First-principles data

Formula & Space group & Theory & Magnetic moment per atom [Bohr magnetons per atom] \\
\hline
Lu$_{2}$Pt & Pnma, no. 62 & r2SCAN meta-GGA & 0.0 \\